GGA-PBEsol gives NbRuPtPd (Pmmm, No. 47) a polycrystalline transverse sound velocity of 3.164 km/s and a Debye temperature (elastic) of 427.7 K.
MACE-MPA-0 (machine-learned potential) predicts that TaRu3AlZn (I4/mmm, No. 139) has a polycrystalline transverse sound velocity of 3.074 km/s and a Debye temperature (elastic) of 417.5 K.
PET-OMAD-S (machine-learned potential) predicts that SrY3Si4 (Cm) has a polycrystalline transverse sound velocity of 3.453 km/s and a Debye temperature (elastic) of 405.2 K.
MACE-MPA-0 (machine-learned potential) gives Fe6Ga3AlV2 (Immm, No. 71) a polycrystalline transverse sound velocity of 3.476 km/s and a Debye temperature (elastic) of 503.4 K.
PET-OMAD-S (machine-learned potential) predicts that TaVNbRu (Imma) has a polycrystalline transverse sound velocity of 2.626 km/s and a Debye temperature (elastic) of 353.2 K.
GGA-PBEsol gives RhCd2 (P4/mmm, No. 123) a polycrystalline transverse sound velocity of 2.299 km/s and a Debye temperature (elastic) of 280.4 K.
GGA-PBEsol gives MgNb2O6 (C2/m, No. 12) a polycrystalline transverse sound velocity of 3.199 km/s and a Debye temperature (elastic) of 461.5 K.
GGA-PBEsol predicts that ZrGeO4 (Pmn2_1, No. 31) has a polycrystalline transverse sound velocity of 4.306 km/s and a Debye temperature (elastic) of 641.7 K.
PET-MAD-S 1.6 (machine-learned potential) gives AgZn2AlSe3S (Cm, No. 8) a polycrystalline transverse sound velocity of 2.191 km/s and a Debye temperature (elastic) of 257.9 K.
GGA-PBEsol gives Al3P2As (I-4m2, No. 119) a polycrystalline transverse sound velocity of 3.925 km/s and a Debye temperature (elastic) of 469.9 K.
PET-MAD-S 1.6 (machine-learned potential) gives TaTiMo10 (P-1, No. 2) a polycrystalline transverse sound velocity of 3.016 km/s and a Debye temperature (elastic) of 398.0 K.
GGA-PBEsol gives VSi5C6 (P3m1, No. 156) a polycrystalline transverse sound velocity of 6.427 km/s and a Debye temperature (elastic) of 967.6 K.
PET-OMat-S (machine-learned potential) predicts that Sr2Pd2Mn2Si3Ge (C2) has a polycrystalline transverse sound velocity of 3.002 km/s and a Debye temperature (elastic) of 377.5 K.
GGA-PBEsol gives LaAuOS (Cmme, No. 67) a polycrystalline transverse sound velocity of 2.004 km/s and a Debye temperature (elastic) of 251.5 K.
MACE-MPA-0 (machine-learned potential) gives ZnCd2HgS3Se (Pm, No. 6) a polycrystalline transverse sound velocity of 1.775 km/s and a Debye temperature (elastic) of 201.1 K.
r²SCAN predicts that EuPtAgGe2 (I-4m2) (remark: not the ground state) has a polycrystalline transverse sound velocity of 1.910 km/s and a Debye temperature (elastic) of 235.3 K.
GGA-PBEsol gives CsSnTe2S (P1, No. 1) a polycrystalline transverse sound velocity of 1.180 km/s and a Debye temperature (elastic) of 117.6 K.
SevenNet-0 (machine-learned potential) gives TaV2Pd9 (P-3m1, No. 164) a polycrystalline transverse sound velocity of 2.103 km/s and a Debye temperature (elastic) of 284.5 K.
GGA-PBEsol gives Au3NbSe2Te2 (Cmm2, No. 35) a polycrystalline transverse sound velocity of 1.518 km/s and a Debye temperature (elastic) of 165.4 K.
GGA-PBEsol gives V4Co4Si3Ge (P-43m, No. 215) a polycrystalline transverse sound velocity of 4.136 km/s and a Debye temperature (elastic) of 583.2 K.
GGA-PBEsol gives InGa3AlN5 (R3m, No. 160) a polycrystalline transverse sound velocity of 3.919 km/s and a Debye temperature (elastic) of 568.3 K.
GGA-PBEsol predicts that BeGa2Te3Se (P1, No. 1) has a polycrystalline transverse sound velocity of 2.168 km/s and a Debye temperature (elastic) of 240.5 K.
GGA-PBEsol predicts that BeCd4SeTe4 (Imm2, No. 44) has a polycrystalline transverse sound velocity of 1.685 km/s and a Debye temperature (elastic) of 180.9 K.
HSE predicts that Ca2PtZn (Amm2, No. 38) has a polycrystalline transverse sound velocity of 1.907 km/s and a Debye temperature (elastic) of 216.7 K.
GGA-PBEsol gives AlGa2PO7 (Cm) a polycrystalline transverse sound velocity of 3.979 km/s and a Debye temperature (elastic) of 600.2 K.
PET-OMAD-S (machine-learned potential) predicts that Ag2LiAsTe2Se2 (C2, No. 5) has a polycrystalline transverse sound velocity of 1.169 km/s and a Debye temperature (elastic) of 131.4 K.
PET-OMAD-S (machine-learned potential) predicts that Y3MgPt4Sb4 (P-43m, No. 215) has a polycrystalline transverse sound velocity of 2.208 km/s and a Debye temperature (elastic) of 259.6 K.
rev-vdW-DF2 gives Al2SSe2 (Imm2, No. 44) a polycrystalline transverse sound velocity of 2.545 km/s and a Debye temperature (elastic) of 291.7 K.
MACE-MPA-0+D3(BJ) (machine-learned potential) predicts that CdHgZn2Se4 (I-4, No. 82) has a polycrystalline transverse sound velocity of 1.653 km/s and a Debye temperature (elastic) of 187.6 K.
PET-OMat-S (machine-learned potential) gives RbMgAsBrCl5 (P1, No. 1) a polycrystalline transverse sound velocity of 1.600 km/s and a Debye temperature (elastic) of 168.2 K.
PET-OMAD-S (machine-learned potential) gives ordered Ta0.5Nb1.5Au3 (Amm2, No. 38) a polycrystalline transverse sound velocity of 1.845 km/s and a Debye temperature (elastic) of 240.8 K.
PET-MAD-S 1.6 (machine-learned potential) predicts that Cu2GaBTe2Se2 (C2, No. 5) has a polycrystalline transverse sound velocity of 2.354 km/s and a Debye temperature (elastic) of 279.3 K.